Ge(111) whose outermost Ge atoms each hold one H, reaction Ge-H* + ZnEt2 → Ge-ZnEt* + C2H6 (ligand exchange on a hydrogen-ended surface), 1.25 nm² simulation cell; ωB97M-V//r2SCAN+rVV10 (remark: not checked against measurements); activation barrier (from the adsorbed state) 1.39 eV; transition-state energy (relative to the separated reactants) 0.94 eV; reverse barrier (from the adsorbed products) 2.42 eV; overall barrier (largest rise from any state to a later one, desorption included) 1.39 eV
amorphous In-Ga-Zn oxide (In:Ga:Zn = 3:2:1), O atom (bonded to 2 In and 2 Ga; to 1 In and 2 Ga without the defect; 3.93 Å from the defect) at interstitial H (charge -1; as a hydroxyl; nearest metals Ga at 2.4 Å, Ga at 2.5 Å, In at 2.6 Å, In at 2.9 Å and Ga at 3.3 Å); r2SCAN (remark: not checked against measurements; a learned potential made the glass; metals trap two of the electrons, and in HSE06 such forms are almost never as stable as charge +1; without the cell's charged background, about 0.2 eV higher per unit of positive charge; with the core hole its sign may differ); initial-state O 1s binding-energy shift (relative to its element's mean in the defect-free film) 0.08 eV; initial-state O 1s binding-energy shift (relative to the same atom without the defect) 0.01 eV
Sn–O bond cleavage in Sn(OH)-OSnOH (a cluster model of SnO) by HF<sub>2</sub>⁻ in aqueous solution, 3 added explicit waters, c(etchant) = 1 mol/L, via initial addition of the new group to the metal; ωB97M-V/SMD//B3LYP-D4 (remark: this method missed its lab check; no saddle was found, so a constrained structure stands in for it; includes the metal's uptake of water; the metal may hold too few waters; forms with a further bridge, which can be much lower, were left out); electronic energy of the third transition state relative to the separated reactants (Sn-O breaks) -147.2 kJ/mol
amorphous Ga-Zn oxide (Ga:Zn = 5:1), Ga atom (bonded to 5 O; 3.47 Å from the defect) at an O vacancy with one H 2.9 Å away (charge -1; as H on metal; the missing O was bonded to 3 Ga; the metals nearest to the vacant site are Ga at 1.5 Å, Ga at 1.6 Å, Ga at 2.1 Å, Ga at 3.1 Å and Ga at 3.5 Å); HSE06 on r2SCAN geometries (remark: such values missed their lab check; a learned potential made the glass; metals trap two of the electrons); quadrupole coupling C_Q of ⁷¹Ga 22.0 MHz
SnSSe over ZrS<sub>2</sub> (Se, Sn and S planes from the bottom up) at the AbC AbC/AbC BcA midpoint stacking, stacking listed bottom to top, anions in uppercase, layers strained to a common in-plane lattice constant; rev-vdW-DF2 (remark: not checked against measurements); electrostatic potential step (vacuum above minus below) -290.9 mV
β-Ga2O3 (space group C2/m), interstitial H next to interstitial O, net spin 1 μB at charge 0 and 0 μB at charge -1, in a metastable form at charge -1; HSE06 (remark: one charge is never the lowest (negative U)); mass-weighted displacement ΔQ between the charge states (0/-1) 3.98 amu^½ Å; largest displacement of an atom between the charge states (0/-1) 0.36 Å
bare monoclinic-phase HfO<sub>2</sub> (001) substrate, Si atom (bonded to N and 3 C) of intact adsorbed SiMe3(NMe2), areal coverage of 0.95 per square nanometer; PBEsol ΔSCF on r2SCAN+rVV10 geometries (remark: its lab check passed, but had no case like this; the surface is metastable, as it has a lower form; a bond of the surface opens); core-level Si 2p3/2 binding energy (from the vacuum level of the adsorbate-free surface, calibrated to one measured line) 106.46 eV
CdF<sub>2</sub> surface with (111) orientation, reaction Cd(acac)* + F* + Sn(acac)2(g) → Cd(acac)2* + SnF(acac)(g) at a top Cd atom (originally bonded to 7 F), in-plane supercell area: 1.50 nm2; ωB97M-V//r2SCAN+rVV10 (remark: not checked against measurements); reaction energy of the ligand's uptake -0.11 eV
OH-terminated α-cristobalite SiO<sub>2</sub>(101) bearing 4.9 single Si–OH groups per square nanometer, O atom (in C13H17O4Zr; bonded to C and Zr; accepting 2 H bonds from O) of the adsorbed product of the step O-Zr(MeCp)2(OMe)* + O3 → O-Zr(MeCp)(OMe)(MeCpO3)* (earlier: Zr(MeCp)2Me(OMe) binds at O-H and loses Me as CH4), areal coverage of 0.61 per square nanometer; PBEsol ΔSCF on r2SCAN+rVV10 geometries (remark: its lab check passed, but had no case like this; the product may have lower forms); core-level O 1s binding energy (from the vacuum level of the adsorbate-free surface, calibrated to one measured line) 537.89 eV; core-level O 1s binding-energy shift (relative to the substrate's own line) -0.05 eV
ordered AlSb<sub>0.75</sub>As<sub>0.25</sub> (space group P-43m), substitutional Ge impurity at the Al site, chemically ordered alloy; r2SCAN+rVV10; unpaired electrons (charge +1) 0.0; unpaired electrons (charge 0) 1
In-Ga-Zn oxide (amorphous, 2:1:2 metal atomic ratio), no defects, quench #5; LAK ΔSCF on r2SCAN geometries (remark: such values missed their lab check; a learned potential made the glass); change in the mean binding-energy difference O 1s less In 3d (relative to crystalline In2O3) 0.08 eV; change in the mean binding-energy difference O 1s less Ga 2p (relative to crystalline β-Ga2O3) -0.35 eV; change in the mean binding-energy difference O 1s less Zn 2p (relative to crystalline ZnO) -0.39 eV
H-decorated O vacancy close to the interface of HfO<sub>2</sub> on Si(001), in amorphous HfO<sub>2</sub>, 6.5 Å from interface 1, where the upper (001) face of Si meets HfO<sub>2</sub>; HISS (remark: one site in one model; a lower structure may be missing; the passivant doesn't stay bonded at the defect; an unsure charge correction; its depth differs with its charge; not checked against measurements); binding energy (positive if bound) relative to a free H atom (Fermi level at the VBM of Si) 2.83 eV
amorphous In-Ga oxide (In:Ga = 1:5), In atom (with a share of the trapped electrons; neighbours O at 2.14, 2.31, 2.38, 2.38 and 2.39 Å; nearest metal Ga at 2.66 Å; 1.99 Å from the defect) at an O vacancy (charge 0; the missing O was bonded to 1 In and 2 Ga; nearest metals Ga at 1.4 Å, In at 2.0 Å, Ga at 2.7 Å, Ga at 2.9 Å and Ga at 3.3 Å); HSE06 ΔSCF on r2SCAN geometries (remark: not checked against measurements; a learned potential made the glass); core-level In 3d binding-energy shift (relative to its element's mean in the defect-free film) -0.39 eV
adsorbate-free rutile-type SnO<sub>2</sub>(110), ordered monolayer of the phosphonic acid C11H25O3P (R-PO(OH)2 → RPO3H* + H*, R = undecyl, H* on a surface anion), areal density 4.66 nm⁻², 2-molecule supercell; rev-vdW-DF2 (remark: this kind of calculation missed its lab check; sensitive to the slab's thickness; such tilts were far too large; not every molecule is bonded to the surface; a proton has passed between the heads, so the equation gives their average form); mean tilt of the tails from the surface normal 36 degrees
In-Ga-Zn oxide (amorphous, 2:1:1 metal atomic ratio), O atom (bonded to 1 In, 1 Ga and 1 Zn; 2.80 Å from the defect) at an O vacancy holding one H (charge +1; as H on metal; the missing O was bonded to 1 In and 2 Ga; nearest metals Ga at 1.7 Å, Ga at 2.2 Å, In at 2.3 Å, In at 3.0 Å and Zn at 3.4 Å); LAK on r2SCAN geometries (remark: such values missed their lab check; a learned potential made the glass); quadrupole coupling C_Q of ¹⁷O 4.37 MHz
TaI<sub>5</sub>* → TaI<sub>4</sub>* + I* elementary reaction on Al-terminated Al<sub>3</sub>Ta ((110) facet) with an I precoverage of 5.7 per nm², periodic surface cell of 1.4 square nanometres; RPBE//rev-vdW-DF2 (remark: the layer rearranges into a higher form than its reference, and a lower one may exist; no saddle was found on the path; it binds differently on the clean surface); energy of the proposed path's top less that on the clean surface, both relative to the gas 1.96 eV
O vacancy near the interface of HfO<sub>2</sub>/SiO<sub>2</sub> on the (001) surface of Si, in amorphous SiO<sub>2</sub>, 0.1 Å from interface 1, where the upper (001) face of Si meets SiO<sub>2</sub>; HISS (remark: one site in one model; shallow levels aren't counted); stable charge across the gap of Si 0.00 e
anatase titanium(IV) oxide (space group I4<sub>1</sub>/amd), substitutional Y impurity at the Ti site, μ<sub>tot</sub>(q = +1) = 2 μB, μ<sub>tot</sub>(q = 0) = 1 μB; DD-r2SCAN (remark: the same atoms are lower as another defect; from an extrapolated curve; such barriers missed their lab check, and real ones can be far lower); classical capture barrier from the configuration-coordinate curves (electron capture at charge +1) 0.32 eV; Marcus capture barrier (electron capture at charge +1) 0.34 eV
zinc-blende Ge<sub>0.5</sub>Si<sub>0.5</sub>, substitutional Sr impurity at the Si site, ordered host, q = 0, Sr relaxes off-site to an interstitial-like position next to a vacancy; HSE06 (remark: rough, as its electronic state depends on the k-points; rough, as an atom is too loosely held to be harmonic); on-site force constant of Sr (softest direction) 3.5 eV/Å²; on-site force constant of Sr (intermediate direction) 6.0 eV/Å²; on-site force constant of Sr (stiffest direction) 9.9 eV/Å²
reaction Hf(cyclo[CCHCHCHCH])Cl* → Hf(cyclo[CCHCHCHCH])* + Cl* on Hf/N-terminated HfN(100); harmonic transition-state theory on r2SCAN+rVV10//rev-vdW-DF2 (remark: the same calculation in rev-vdW-DF2 missed its lab check on barriers); log10 of the forward rate constant in s⁻¹ (200 °C) -0.6; log10 of the forward rate constant in s⁻¹ (300 °C) 1.7; log10 of the forward rate constant in s⁻¹ (400 °C) 3.4; log10 of the backward rate constant in s⁻¹ (300 °C, per site at unit coverages) 8.2
Σ5 (310)[001] symmetric tilt grain-boundary diffusion of interstitial F in CsCl-type NiAl; PBEsol (remark: not checked against measurements; a path might leave an antisite behind); migration barrier (along [1-30]) 1.39 eV; migration barrier in the easiest direction minus the bulk's 0.46 eV; migration barrier in the easiest direction minus the bulk's, plus the segregation energy -1.72 eV
a-InZnO (In:Zn = 1:2), O atom (bonded to 2 In and 2 Zn; 2.87 Å from the defect) at an O vacancy holding one H (charge +1; as H on metal; the missing O was bonded to 4 Zn; nearest metals Zn at 1.9 Å, Zn at 1.9 Å, Zn at 2.4 Å, Zn at 3.1 Å and Zn at 3.2 Å); HSE06 on r2SCAN geometries (remark: such values missed their lab check; a learned potential made the glass); quadrupole coupling C_Q of ¹⁷O -2.19 MHz
Nb on Ru's site in amorphous Ru80P20, mean over sites; r2SCAN (remark: a learned potential made the glass); Bader charge of Nb 1.36 e; Bader volume of Nb 12.3 Å³; magnetic moment of Nb 0 μB; distance from Nb to its nearest atom 2.56 Å
Ni solute at the Σ = 7 (111) twist boundary in face-centred cubic Cu, sitting substitutionally on Cu positions, solute excess counted as 0.86 solute atoms per nm²; r2SCAN + Landauer transport (remark: this method missed its lab check on pure metals' clean boundaries; the solute hardly binds there; the solute's site lies off the boundary plane; the solute changed the boundary's structure; may not be converged); specific resistance added to the clean boundary's 0.011 fΩ m²; specific resistance 0.115 fΩ m²; mean electron reflection probability 11.4 %; Landauer conductance per area 0.9886 ×10¹⁵ S/m²